Calculated properties

The reaction Ga(CH3)3(g) → Ga(CH3)2* + CH3* (dissociative adsorption; Ga(CH3)2 goes to the N atom and CH3 to the Al atom) at two bonded surface atoms (bare Al and bare N) on clean GaN(10-10) (1.32 nm² cell) was studied in r²SCAN+rVV10, where its Ga-N internuclear distance across the new bond in the optimized product structure equals 1.92 Å and its C-Al internuclear distance across the new bond in the optimized product structure equals 1.98 Å.
Within DFT (r2SCAN), Hᵢ in hafnium zirconate (space group Pc, No. 7) (polar orthorhombic phase, Hf and Zr in alternate (001) planes, charge -1) (remark: such values missed their lab check, which had only other elements; the frozen core may make Hf's shifts 10 to 20% too large) is found to have a Hf 4f initial-state CLS (binding-energy scale, perfect-crystal reference) of one atom at a distance of 2.0 Å from the defect centre of -0.11 eV, an initial-state Hf 4f BE shift vs. pristine bulk (one atom at 2.6 Å from the defect center, lower-valued of 2 distinct environments there) of -0.09 eV, a Hf 4f BE(defective) − BE(pristine), initial state only, single atom, higher-valued of 2 kinds of site at 2.6 Å from the defect centre of 0.10 eV and a Hf 4f initial-state CLS (binding-energy scale, perfect-crystal reference) of one atom at a distance of 3.2 Å from the defect centre of -0.07 eV.
Within PBE0-D3(BJ), the gas-phase reaction Y(iPr)3 → Y(iPr)2 + iPr is found to have a d(Y-C) to the leaving ligand in the reactant of 2.332 Å, a total Wiberg-Mayer bond order to the dissociating ligand of 0.70, a compliance-based force constant of the bond that breaks of 143 N/m, a sum of Bader atomic charges over the leaving ligand in the reactant of -0.65 e and a vertical bond dissociation energy, electronic energy only of 283 kJ/mol.
the aqueous equilibrium [Zr(OH)4(H2O)2] + HF ⇌ [ZrF(OH)3(H2O)2] + H2O was studied in PBE0-D3(BJ)/SMD//B3LYP-D4 with 12 explicit outer waters (remark: not checked against measurements, and ωB97M-V/SMD's mean absolute error on binding constants is 1.8 log units), where its common logarithm of the reaction equilibrium constant at 25 °C equals 5.4.
Within CCSD(T)//ωB97X-D3(BJ), the gas-phase dissociative ionization e⁻ + AlCl(NEt2) → Al(NEt2)⁺ + Cl + 2 e⁻ (remark: not checked against measurements) is found to have a thermodynamic threshold energy at 0 K of 11.01 eV.
the gas-phase dissociation TaO(OMe)2⁺ → TaO(OMe) + OCH3⁺ (rearranged) was studied in ωB97M-V//ωB97X-D3(BJ) (remark: not checked against measurements; spin-contaminated), where its dissociation energy at 0 K equals 4.84 eV.
SiH3(NMe2) adsorbed on bare wurtzite ZnO(10-10) (coverage 0.75 per nm², intact) was studied in r²SCAN+rVV10 (remark: not checked against measurements; at best metastable, as a reacted form is lower in r2SCAN+rVV10), where its adsorption energy (negative if bound) equals -1.52 eV.
Within r²SCAN-D4//ωB97X-D3(BJ), the gas-phase ion-pair formation e⁻ + SnMe3(NHMe) → SnMe3⁻ + NHMe⁺ (rearranged) + e⁻ (remark: not checked against measurements) is found to have a thermodynamic threshold energy at 0 K of 7.37 eV.
RuO4 adsorbed on (101) surface of α-cristobalite SiO₂ with 4.9 single Si-OH groups per nm² (1.63 nm² cell) was studied in ωB97M-V//r²SCAN+rVV10 (remark: not checked against measurements), where its adsorption energy for molecular (undissociated) adsorption, negative if favorable equals -0.42 eV.
Within r²SCAN+rVV10 on r²SCAN geometries, interstitial Al in amorphous BN with sp²-hybridized bonding (charge +3, Fermi level at mid-gap, mean over cells' lowest sites) (remark: not checked against measurements; the glass is a bond-switching model; the glass settled further in some cells) is found to have a solution energy referenced to bulk Al of 0.62 eV and an E_sol (ref. free Al atom) of -3.11 eV.
Within B2GP-PLYP-D3(BJ)//ωB97X-D3(BJ), gaseous RuH2F⁻ (triplet, anion of: fluorodihydridoruthenium) (remark: the singlet is spin-contaminated, so the true gap is probably about twice this) is found to have a singlet energy relative to the triplet (without ZPE) of 0.48 eV.
A C atom (bonded to O and 2 C, and to Rh of the surface; C-O 1.36 Å, C-C 1.47 to 1.51 Å, C-surface Rh 2.16 Å) of intact adsorbed acetylacetone (enol) on bare Rh(111) (coverage 1.01 per nm²) was studied in r²SCAN ΔSCF on r²SCAN+rVV10 geometries (remark: not checked against measurements), where its core-level C 1s binding-energy shift (relative to C bonded to O and 2 C in gaseous Hacac, 1.25, 1.43 and 1.50 Å from its heavy neighbours, after adding the adsorbate-free surface's work function) equals -2.58 eV, its initial-state part of the C 1s shift (relative to C bonded to O and 2 C in gaseous Hacac, 1.25, 1.43 and 1.50 Å from its heavy neighbours, after adding the adsorbate-free surface's work function) equals 0.77 eV and its final-state (screening) part of the C 1s shift (relative to C bonded to O and 2 C in gaseous Hacac, 1.25, 1.43 and 1.50 Å from its heavy neighbours, after adding the adsorbate-free surface's work function) equals -3.35 eV.
the reaction Si(NH₂)₄ + H₂O₂ → NH₃ + Si(NH₂)₃(OOH) in aqueous solution (undissociated molecules at 1 mol/L in pure water, no explicit solvent) was studied in PBE0-D3(BJ)/SMD//B3LYP-D4 (remark: checked against only a few measurements), where its Gibbs free energy of reaction at 25 °C equals -34.1 kJ/mol.
Within r²SCAN-D4//ωB97X-D3(BJ), NH₂⁻ formation from gaseous GeF(NH₂)₂ by electron-induced ion-pair dissociation, leaving GeF(NH₂)⁺ (remark: not checked against measurements) is found to have a thermodynamic threshold energy at 0 K of 10.44 eV.
An O atom (of a hydroxyl; neighbours In at 2.22 Å (which has 4 O), In at 2.28 Å (5 O), In at 2.47 Å (6 O); H at 0.980 Å; 0.98 Å from the defect) at an O vacancy holding two H (charge +2; as one H on metal and a hydroxyl; the missing O was bonded to 4 In; nearest metals In at 2.0 Å, In at 2.1 Å, In at 2.7 Å, In at 2.8 Å and In at 3.8 Å) in amorphous form of In₂O₃ was studied in HSE06 ΔSCF on r²SCAN geometries (remark: a learned potential made the glass; without the cell's charged background, about 0.2 eV higher per unit of positive charge), where its ΔBE(O 1s) relative to the O mean in the defect-free film equals 1.80 eV.
Within ωB97M-V//ωB97X-D3(BJ), the gas-phase dissociative electron attachment e⁻ + SnCl3(SMe) → SnCl3⁻ + SMe (remark: not checked against measurements) is found to have a thermodynamic threshold energy at 0 K of -1.35 eV.